Simulation summary

compound; space group; method; result
TlSm2F7; Cmmm; DFT-r2SCAN; "electron density of states mass 1.9 m_e; effective density of conduction states at 300 K 6.5e+19 per cm³; distance to the next conduction band 0.77 eV; hole mass 8.4 m_e; hole density of states mass 8.4 m_e; effective density of valence states at 300 K 6.1e+20 per cm³"
MgMo2O2(PO4)2; P-1; r2SCAN+U; "electron density of states mass 6.3 m_e; effective density of conduction states at 300 K 4e+20 per cm³; distance to the next conduction band of its spin 0.56 eV; hole mass 1.4 m_e; hole density of states mass 5.9 m_e; effective density of valence states at 300 K 3.6e+20 per cm³"
K3Sc(BO3)2; P-3m1; DFT-r2SCAN; "electron density of states mass 0.69 m_e; effective density of conduction states at 300 K 1.4e+19 per cm³; distance to the next conduction band 1.07 eV; hole mass 1.8 m_e; hole density of states mass 3.5 m_e; effective density of valence states at 300 K 1.6e+20 per cm³"
Ba8Bi4O17; I4mm; DFT-r2SCAN; "electron density of states mass 1.9 m_e; effective density of conduction states at 300 K 6.6e+19 per cm³; distance to the next conduction band 0.52 eV; hole mass 0.75 m_e; hole density of states mass 1.3 m_e; effective density of valence states at 300 K 3.9e+19 per cm³"
Cs4In2S5; P-1; r2SCAN+rVV10; "electron density of states mass 0.38 m_e; effective density of conduction states at 300 K 5.9e+18 per cm³; distance to the next conduction band 0.75 eV; hole mass 9.1 m_e; hole density of states mass 6.2 m_e; effective density of valence states at 300 K 3.8e+20 per cm³"
Mg2CdTe3; Cc; r2SCAN+rVV10; "electron density of states mass 0.18 m_e; effective density of conduction states at 300 K 1.9e+18 per cm³; distance to the next conduction band 0.60 eV; hole mass 0.84 m_e; hole density of states mass 2.5 m_e; effective density of valence states at 300 K 9.7e+19 per cm³"
Ag5(PO4)F2; Amm2; DFT-r2SCAN; "electron density of states mass 0.46 m_e; effective density of conduction states at 300 K 7.8e+18 per cm³; distance to the next conduction band 3.50 eV; hole mass 1.8 m_e; hole density of states mass 5.5 m_e; effective density of valence states at 300 K 3.2e+20 per cm³"
C17H8Br2O3; C2/c; r2SCAN+rVV10; "electron density of states mass 4.4 m_e; effective density of conduction states at 300 K 2.3e+20 per cm³; distance to the next conduction band 0.06 eV; hole mass 2.9 m_e; hole density of states mass 2.3 m_e; effective density of valence states at 300 K 8.8e+19 per cm³"
BaLaCdTaO6; Cm; DFT-r2SCAN; "electron density of states mass 3.9 m_e; effective density of conduction states at 300 K 2e+20 per cm³; distance to the next conduction band 0.12 eV; hole mass 1.3 m_e; hole density of states mass 2.5 m_e; effective density of valence states at 300 K 9.8e+19 per cm³"
C4H10Hg2O6P2; P21/c; r2SCAN+rVV10; "electron density of states mass 2.5 m_e; effective density of conduction states at 300 K 1e+20 per cm³; distance to the next conduction band 0.67 eV; hole mass 5.9 m_e; hole density of states mass 11 m_e; effective density of valence states at 300 K 9.7e+20 per cm³"
Rb4La3YS8; R-3m; r2SCAN+rVV10; "electron density of states mass 0.79 m_e; effective density of conduction states at 300 K 1.8e+19 per cm³; distance to the next conduction band 0.05 eV; hole mass 1.3 m_e; hole density of states mass 2.5 m_e; effective density of valence states at 300 K 9.9e+19 per cm³"
cubic spinel CaFe2O4; -; r2SCAN+U; "electron density of states mass 18 m_e; effective density of conduction states at 300 K 2e+21 per cm³; distance to the next conduction band of its spin 0.00 eV; hole mass 7.4 m_e; hole density of states mass 12 m_e; effective density of valence states at 300 K 9.9e+20 per cm³"
RbNiThS3; Cmcm; r2SCAN+rVV10; "electron density of states mass 8.6 m_e; effective density of conduction states at 300 K 6.3e+20 per cm³; distance to the next conduction band of its spin 0.00 eV; hole mass 4.1 m_e; hole density of states mass 8.1 m_e; effective density of valence states at 300 K 5.8e+20 per cm³"
K8TiP4; Fd-3m; r2SCAN+rVV10; "electron density of states mass 1.5 m_e; effective density of conduction states at 300 K 4.8e+19 per cm³; distance to the next conduction band 0.46 eV; hole mass 2.1 m_e; hole density of states mass 5.8 m_e; effective density of valence states at 300 K 3.5e+20 per cm³"
Sr3HfV2O9; C2; r2SCAN+U; "electron density of states mass 3.0 m_e; effective density of conduction states at 300 K 1.3e+20 per cm³; distance to the next conduction band of its spin 0.52 eV; hole mass 3.8 m_e; hole density of states mass 4.1 m_e; effective density of valence states at 300 K 2.1e+20 per cm³"
Ag2NiScF7; Imm2; r2SCAN+U; "electron density of states mass 0.60 m_e; effective density of conduction states at 300 K 1.2e+19 per cm³; distance to the next conduction band of its spin 1.76 eV; hole mass 17 m_e; hole density of states mass 12 m_e; effective density of valence states at 300 K 1.1e+21 per cm³"
Sm3Ti3O8Se2; P21/m; r2SCAN+U; "electron density of states mass 2.5 m_e; effective density of conduction states at 300 K 9.8e+19 per cm³; distance to the next conduction band of its spin 0.20 eV; hole mass 16 m_e; hole density of states mass 15 m_e; effective density of valence states at 300 K 1.5e+21 per cm³"
K2MnV2O7; P-421m; r2SCAN+U; "electron density of states mass 13 m_e; effective density of conduction states at 300 K 1.2e+21 per cm³; distance to the next conduction band of its spin 0.00 eV; hole mass 14 m_e; hole density of states mass 10 m_e; effective density of valence states at 300 K 8.5e+20 per cm³"
α-PbF2; Pnma; DFT-r2SCAN; "electron density of states mass 0.90 m_e; effective density of conduction states at 300 K 2.1e+19 per cm³; distance to the next conduction band 0.38 eV; hole mass 2.0 m_e; hole density of states mass 3.0 m_e; effective density of valence states at 300 K 1.3e+20 per cm³"
CuP4Se3I; Cmce; r2SCAN+rVV10; "electron density of states mass 1.5 m_e; effective density of conduction states at 300 K 4.7e+19 per cm³; distance to the next conduction band 0.31 eV; hole mass 1.3 m_e; hole density of states mass 1.3 m_e; effective density of valence states at 300 K 3.9e+19 per cm³"
Sc2GaVO6; R3; r2SCAN+U; "electron density of states mass 15 m_e; effective density of conduction states at 300 K 1.5e+21 per cm³; distance to the next conduction band of its spin 0.93 eV; hole mass 21 m_e; hole density of states mass 19 m_e; effective density of valence states at 300 K 2.1e+21 per cm³"
K2CaNpF8; I-4m2; DFT-r2SCAN; "electron density of states mass 29 m_e; effective density of conduction states at 300 K 4e+21 per cm³; distance to the next conduction band of its spin 0.00 eV; distance to the conduction bottom of the other spin 1.00 eV; hole density of states mass 34 m_e; effective density of valence states at 300 K 4.9e+21 per cm³"
NaSb3O4Br2; Amm2; DFT-r2SCAN; "electron density of states mass 0.65 m_e; effective density of conduction states at 300 K 1.3e+19 per cm³; distance to the next conduction band 0.57 eV; hole mass 1.2 m_e; hole density of states mass 2.0 m_e; effective density of valence states at 300 K 7e+19 per cm³"
Ba2Si3O8; P21; DFT-r2SCAN; "electron density of states mass 0.47 m_e; effective density of conduction states at 300 K 8.2e+18 per cm³; distance to the next conduction band 0.84 eV; hole mass 36 m_e; hole density of states mass 10 m_e; effective density of valence states at 300 K 8.2e+20 per cm³"